Calculated properties

Ba₄Sc₃O₁₀ (barium scandium oxide) (space group I4/mmm, tetragonal) by r2SCAN => bulk elastic modulus 111 GPa
RbGd₂CuTe₄ (rubidium gadolinium copper telluride) (space group Cmcm, orthorhombic) by r2SCAN => bulk elastic modulus 37 GPa
ScRe2 (space group P63/mmc) by r2SCAN => bulk elastic modulus 239 GPa
PbSnTe2 (space group P4/mmm) by r2SCAN+rVV10 => bulk elastic modulus 46 GPa
B₂O₄V (space group C2/c, monoclinic) by r2SCAN+U => bulk elastic modulus 203 GPa
P₂Se₆Zr (space group R3, rhombohedral) by r2SCAN => bulk elastic modulus 13 GPa
Fe2GeO4 (space group Fd-3m) by r2SCAN+U => bulk elastic modulus 186 GPa [expt.: bulk modulus 196 GPa]
C36 NbZn2 (space group P63/mmc) by r2SCAN => bulk elastic modulus 156 GPa
Na₂S₄O₆·2H₂O (space group C2, monoclinic) by r2SCAN => bulk elastic modulus 19 GPa
intermetallic MnFe₃Al (space group P2₁/c, monoclinic) by r2SCAN => bulk elastic modulus 123 GPa
intermetallic MnRu₃ (space group P6₃/mmc, hexagonal) by r2SCAN => bulk elastic modulus 235 GPa
ferropseudobrookite (ferrous dititanate) by r2SCAN+U => bulk elastic modulus 185 GPa
BaCaGe (space group Pnma) by r2SCAN => bulk elastic modulus 32 GPa
Ge8Te7Se (space group R3m) by r2SCAN+rVV10 => bulk elastic modulus 37 GPa
lithium chromate(V) (Li₃CrO₄) (space group Pmn2₁, orthorhombic) by r2SCAN+U => bulk elastic modulus 70 GPa
intermetallic TiTa₂Fe₈Al (space group P3m1, trigonal) by r2SCAN => bulk elastic modulus 163 GPa
Li₂SnV₃O₈ (lithium tin vanadium oxide) (space group Cc, monoclinic) by r2SCAN+U+rVV10 => bulk elastic modulus 153 GPa
RuP₃ (ruthenium phosphide) (space group P1̄, triclinic) by r2SCAN => bulk elastic modulus 170 GPa
Cr3AlC2 MAX phase (space group P63/mmc) by PBEsol => bulk elastic modulus 215 GPa
Ba₂CeMnO₅ (barium cerium manganese oxide) (space group Cmc2₁, orthorhombic) by r2SCAN+U => bulk elastic modulus 91 GPa
intermetallic Ti₅TaOs₄ (space group R3̄m, rhombohedral) by r2SCAN => bulk elastic modulus 235 GPa
PS₂Th₃ (space group Immm, orthorhombic) by r2SCAN => bulk elastic modulus 119 GPa
AlGeTe₃ (space group R3̄, rhombohedral) by r2SCAN+rVV10 => bulk elastic modulus 29 GPa
intermetallic ScCu₂ (space group I4/mmm, tetragonal) by r2SCAN => bulk elastic modulus 112 GPa
Be₄SeTe₃ (space group I4̄2m, tetragonal) by r2SCAN => bulk elastic modulus 64 GPa
Mg5V2O10 (space group P21/m), no spin by r2SCAN+U+rVV10 => bulk elastic modulus 102 GPa
intermetallic Ho₂Th (space group R3̄m, rhombohedral) by r2SCAN => bulk elastic modulus 48 GPa
CaY6Si2S14 (space group P3) by r2SCAN => bulk elastic modulus 73 GPa
CsCuO (cesium copper oxide) (space group Cmcm, orthorhombic) by r2SCAN => bulk elastic modulus 23 GPa
Ca₃Pd₄P₄ (calcium palladium phosphide) (space group Immm, orthorhombic) by r2SCAN => bulk elastic modulus 108 GPa
Ag₅Cr₂F₁₂ (silver chromium fluoride) (space group P1̄, triclinic) by r2SCAN+U => bulk elastic modulus 48 GPa
C₆H₆O₈N₄ (space group P1̄, triclinic) by r2SCAN+rVV10 => bulk elastic modulus 18 GPa